{"formula": "bare W(110) versus amorphous Si3N4 with 4.3 NH2 and 4.3 NH per nm²", "case": "initial uptake of tetrakis(tert-butoxo)hafnium after the inhibitor 3-hexyne (100 Pa; a layer with a one-molecule gap in each cell wherever it stays), precursor supplied at 10 Pa", "xc": "transition-state theory on rev-vdW-DF2//r²SCAN+rVV10 (no better than guessing on published processes)", "remark": "this method missed its lab check on sticking probabilities; first steps on ideal surfaces, not a film's selectivity; one patch of a glass that a learned potential made; the slab has a lower form; this approach missed its lab check on selectivity; uptake on W(110) is rough", "log10 of the uptake rate on W(110) over that on Si3N4 (150 °C)": -9.6, "log10 of the uptake rate on W(110) over that on Si3N4 (250 °C)": -7.8, "log10 of the uptake rate on W(110) over that on Si3N4 (350 °C)": -6.6}